Within DFT-HSE06, KSbSeTe (space group R3m) is found to have an electron effective mass of 0.17 m0.
P₃Cl₁₄Br (space group I4/m) (-2% strain applied along the [110] axis) was studied in DFT-r2SCAN, where its electron effective mass equals 0.86 m0.
AuRhO2 (space group R-3m) was studied in DFT (LDA), where its electron effective mass equals 0.55 m0.
Within DFT-PBEsol, Y₃ScO₆ (space group R3̄) (+2.25% biaxial strain parallel to (101̄0), zero out-of-plane strain) is found to have an electron effective mass of 0.53 m0.
Within PBEsol+D3(BJ), Ag₃NbSe₂Te₂ (space group Fmm2) (using the K₃NbSe₂Te₂ cell parameters) is found to have an electron effective mass of 0.75 m0.
SrPdO3 (space group P63/mmc) was studied in DFT-HSE06, where its electron effective mass equals 0.91 m0.
Within DFT (LDA), C₉H₈BrNTe (space group P1̄) is found to have an electron effective mass of 1.58 m0.
B8 MgTe (+1% strain along the [11̄00] axis, no transverse cell relaxation) was studied in HLE17, where its electron effective mass equals 0.31 m0.